Task: estimate the r2SCAN result for a complex of C substituting for Al and F substituting for O (C_{Al}–F_{O}) in α-Al2O3 (charge 0, C1 symmetry, local vibrational mode: the highest of 2) (remark: its lab check passed, but had no case like this).
Answer: ¹²C→¹³C isotope shift of the harmonic frequency for the defect's C atom -28.2 cm^-1

Task: estimate the r2SCAN result for N on Si's site next to interstitial H in diamond cubic Si (Fd-3m) (charge 0, C3v symmetry, local vibrational mode: the highest of 3, mainly a stretch of Si-H).
Answer: Δω_harm (H→D at the defect) -638.3 cm^-1, harmonic isotopic frequency ratio ω_H/ω_D (D substituted for the H atom of the defect) 1.393 and ²⁸Si→³⁰Si isotope shift of the harmonic frequency for one Si atom 1.47 Å from the defect's H -2.2 cm^-1

Q: What does r2SCAN give for a complex of a P substitutional and a H interstitial (P_{Ge}–H_{i}) in Ge (at the measured lattice, charge 0, C3v symmetry, local vibrational mode: the 2nd highest of 4, a bend or wag of H across its bond to Ge, 2-fold degenerate) (remark: the structure may be metastable in r2SCAN)?
A: The Δω_harm (H→D at the defect) is -224.2 cm^-1 and the harmonic isotopic frequency ratio ω_H/ω_D (D substituted for the H atom of the defect) is 1.410.

Q: What does r2SCAN give for a complex of Zr substituting for Hf and a H interstitial (Zr_{Hf}–H_{i}) in monoclinic HfO2 (charge +1, C1 symmetry, local vibrational mode: the 2nd highest of 2, a bend or wag of H across its bond to O)?
A: The ¹⁶O → ¹⁸O isotope shift of the harmonic frequency for an O atom 0.98 Å from the defect H atom is -3.3 cm^-1.